Computed values

* Al2 Ga2 Lu1 N5 (R3m): DFT-LDA ΔH$_f$ -1.27 eV atom⁻¹
* Bi2 Ca2 O7 (C2/m): DFT (PBEsol) ΔH$_f$ -1.64 eV atom⁻¹
* Be2 Hg1 S4 Zn1 (P3m1): DFT (PBEsol) ΔH$_f$ -0.71 eV atom⁻¹
* Ca2NiP (Amm2): LAK (remark: doubtful: it includes the strain energy of another functional's geometry) ΔH$_f$ -0.66 eV atom⁻¹
* Rh9 Ta2 Zr1 (P-3m1): optB88-vdW (remark: doubtful: it includes the strain energy of another functional's geometry) ΔH$_f$ -0.64 eV atom⁻¹
* Au2 Sb1 Si1 (R3m): DFT (PBEsol) ΔH$_f$ 0.05 eV atom⁻¹
* In1 Sb1 Sn1 (P6$_3$mc): DFT (PBEsol) ΔH$_f$ -0.01 eV atom⁻¹
* CuAu-ordered CuAlSe$_2$: rev-vdW-DF2 (remark: doubtful: it includes the strain energy of another functional's geometry) ΔH$_f$ -0.54 eV atom⁻¹
* Mg2 Pb2 S1 Se3 (P3m1): DFT (PBEsol) ΔH$_f$ -0.76 eV atom⁻¹
* Al1 O4 V1 (C2/m): r²SCAN+rVV10 ΔH$_f$ -2.89 eV atom⁻¹
* Ca1 Hf1 P1 (P4/nmm): DFT (PBEsol) ΔH$_f$ -0.91 eV atom⁻¹
* F6 H1 Sn1 Tl1 (P1): SevenNet-0 (machine-learned potential) ΔH$_f$ -2.13 eV atom⁻¹
* Ge9 Sn5 (R3m): DFT-LDA (remark: doubtful: it includes the strain energy of another functional's geometry) ΔH$_f$ 0.04 eV atom⁻¹
* Zn2LaPtGa (I4mm): r2SCAN meta-GGA ΔH$_f$ -0.73 eV atom⁻¹
* Al2 P1 Sb1 (Pmc2$_1$): TM ΔH$_f$ -0.24 eV atom⁻¹
* SiTe2F5 (C2/m): GAM (remark: doubtful: it includes the strain energy of another functional's geometry) ΔH$_f$ -2.22 eV atom⁻¹